Crystal; Space group; System; Functional; Remark; Specific surface energy [J m⁻²]
(10-11)-oriented Cu7In6 surface; R-3m, No. 166; 13.3 Å film; HSEsol; doubtful: it includes the strain energy of another functional's geometry; 0.8